Calculated properties

| formula | space group | method | DMC correction to E_coh [eV/atom] |
|---|---|---|---|
| Cs3SbH2 | Pnma | diffusion Monte Carlo on cohesion (with LDA's fixed nodes, against r2SCAN) | 0.07 |
| ammonia | P2₁3 | diffusion Monte Carlo on cohesion (with LDA's fixed nodes, against r2SCAN+rVV10) | 0.02 |
| orthorhombic CaCl2 | Pnnm | diffusion Monte Carlo on cohesion (with LDA's fixed nodes, against r2SCAN) | 0.01 |
| BaSb2Se4 | P21/c | diffusion Monte Carlo on cohesion (with LDA's fixed nodes, against r2SCAN) | -0.01 |
| ilmenite sodium antimonate | R3̄ | diffusion Monte Carlo on cohesion (with LDA's fixed nodes, against r2SCAN) | 0.08 |
| CaAl12Si4O27 | P-3 | diffusion Monte Carlo on cohesion (with LDA's fixed nodes, against r2SCAN+rVV10) | -0.12 |
| Ba₃P₂Se₈ | P2₁/c | diffusion Monte Carlo on cohesion (with LDA's fixed nodes, against r2SCAN+rVV10) | -0.20 |
| magnesium phosphide | Ia3̄ | diffusion Monte Carlo on cohesion (with LDA's fixed nodes, against r2SCAN) | -0.11 |
| magnesium metaborate | Pbcn | diffusion Monte Carlo on cohesion (with LDA's fixed nodes, against r2SCAN) | -0.04 |
| Ba₅O₆Sr | C2/m | diffusion Monte Carlo on cohesion (with LDA's fixed nodes, against r2SCAN) | -0.08 |
| CCa₂I₂N₂ | C2/m | diffusion Monte Carlo on cohesion (with LDA's fixed nodes, against r2SCAN+rVV10) | -0.17 |
| anti-bixbyite magnesium nitride | - | diffusion Monte Carlo on cohesion (with LDA's fixed nodes, against r2SCAN) | -0.14 |
| hexagonal antiperovskite Ba₃NSb | P6₃/mmc | diffusion Monte Carlo on cohesion (with LDA's fixed nodes, against r2SCAN+rVV10) | -0.35 |
| KAlSi3O8 | P-1 | diffusion Monte Carlo on cohesion (with LDA's fixed nodes, against r2SCAN) | 0.08 |
| Ba₃Cl₂O₅Sc₂ | I4/mmm | diffusion Monte Carlo on cohesion (with LDA's fixed nodes, against r2SCAN) | -0.09 |
| NaP₂S₆Sb | P2₁ | diffusion Monte Carlo on cohesion (with LDA's fixed nodes, against r2SCAN) | -0.01 |
| BeCa₂N₂ | I4/mmm | diffusion Monte Carlo on cohesion (with LDA's fixed nodes, against r2SCAN) | -0.22 |
| F₇ScSr₂ | P2₁/c | diffusion Monte Carlo on cohesion (with LDA's fixed nodes, against r2SCAN) | -0.07 |
| potassium telluride | Fm3̄m | diffusion Monte Carlo on cohesion (with LDA's fixed nodes, against r2SCAN) | 0.11 |
| C₂H₇B₇P₂ICl | P2₁/c | diffusion Monte Carlo on cohesion (with LDA's fixed nodes, against r2SCAN) | -0.08 |
| gamma-Ca2SiO4 | Pnma | diffusion Monte Carlo on cohesion (with LDA's fixed nodes, against r2SCAN) | -0.05 |
| CsSbSe2 | P21/c | diffusion Monte Carlo on cohesion (with LDA's fixed nodes, against r2SCAN) | 0.03 |
| CaSiSr | Pnma | diffusion Monte Carlo on cohesion (with LDA's fixed nodes, against r2SCAN+rVV10) | -0.33 |
| Ca₂O₁₂Si₄Zr | P2₁/m | diffusion Monte Carlo on cohesion (with LDA's fixed nodes, against r2SCAN) | 0.04 |
| Ca5(BO3)3F | Cm | diffusion Monte Carlo on cohesion (with LDA's fixed nodes, against r2SCAN) | -0.10 |
| CaCl₃Na | R3̄ | diffusion Monte Carlo on cohesion (with LDA's fixed nodes, against r2SCAN) | 0.01 |
| AsCl₃F₆HOP | Pnma | diffusion Monte Carlo on cohesion (with LDA's fixed nodes, against r2SCAN+rVV10) | -0.10 |
| fluoborite (BF₃Mg₃O₃) | - | diffusion Monte Carlo on cohesion (with LDA's fixed nodes, against r2SCAN+rVV10) | -0.16 |
| 2H-aluminum nitride | - | diffusion Monte Carlo on cohesion (with LDA's fixed nodes, against r2SCAN) | 0.01 |
| SiAs4Se8 | F-43m | diffusion Monte Carlo on cohesion (with LDA's fixed nodes, against r2SCAN+rVV10) | -0.24 |
| Mg₃SSe₂ | Cc | diffusion Monte Carlo on cohesion (with LDA's fixed nodes, against r2SCAN+rVV10) | -0.13 |
| RbLiS | P4/nmm | diffusion Monte Carlo on cohesion (with LDA's fixed nodes, against r2SCAN+rVV10) | -0.07 |